Computed values

| Compound | Space group | Case | Theory | Result |
|---|---|---|---|---|
| KLaO6Ru2 | Amm2, no. 38 | ε_biax = +1.5% in the (001) plane | r2SCAN+rVV10 | E(ε) − E(0) 6.073 meV atom⁻¹; direction-averaged in-plane stress σ_ip (positive for tension) 5.239 GPa |
| CoAg | R-3m | +2.25% uniaxial strain along [0001], other dimensions held | MACE-MPA-0 (machine-learned potential) | E(ε) − E(0) 4.055 meV atom⁻¹; uniaxial stress (tension positive) 3.848 GPa |
| HfO2 | P4_2/nmc, no. 137 | [100]–[001] shear strain: +4.5% | PET-OMAD-S (machine-learned potential) | E(ε) − E(0) 1.818 meV atom⁻¹; shear stress τ 1.090 GPa |
| F3Lu | P-3m1, no. 164 | [1-100]–[11-20] shear strain: +3% | PET-MAD-S 1.6 (machine-learned potential) | E(ε) − E(0) 2.137 meV atom⁻¹; shear stress τ 1.695 GPa |
| MoS4Zr | P-6m2, no. 187 | uniaxial [11-20] strain of +1.5% | PBE+D3(BJ) | E(ε) − E(0) 1.613 meV atom⁻¹; uniaxial stress (tension positive) 1.929 GPa |
| AlTa | P4/mmm, no. 123 | uniaxial [001] strain of +2% | rSCAN | E(ε) − E(0) 3.817 meV atom⁻¹; uniaxial stress (tension positive) 3.865 GPa |
| AsCdMg2P | Pmm2, no. 25 | uniaxial [010] strain of -2.4% | DFT-PBEsol | E(ε) − E(0) 3.551 meV atom⁻¹; uniaxial stress (tension positive) -2.320 GPa |
| Cd2HgS2Se | P3m1 | -0.8% biaxial strain in the (0001) plane | optB86b-vdW | E(ε) − E(0) 0.913 meV atom⁻¹; direction-averaged in-plane stress σ_ip (positive for tension) -0.644 GPa |